DFT results

| compound | space group | theory | real part of the dielectric function at 633 nm | Im(ε) at 633 nm |
|---|---|---|---|---|
| BaMo2(PO4)3 | R-3c | r2SCAN+U | 2.9 | 0.01 |
| TiCr2 | Fd-3m | r²SCAN | -8.0 | 47 |